{"compound": "gaseous W(OMe)2", "system": "name: dimethoxotungsten", "method": "B2GP-PLYP-D3(BJ)//ωB97X-D3(BJ)", "remark": "the singlet is spin-contaminated, so the true gap is probably about twice this; a ground state's spin is unsure", "ΔE(triplet → singlet) excluding zero-point energy [eV]": 0.28}
{"compound": "gaseous Nb(NH2)4⁻", "system": "triplet, anion of: tetraamidoniobium", "method": "ωB97M-V//ωB97X-D3(BJ)", "remark": "a ground state's spin is unsure; the ion is at best metastable", "ΔE(triplet → singlet) excluding zero-point energy [eV]": 0.06}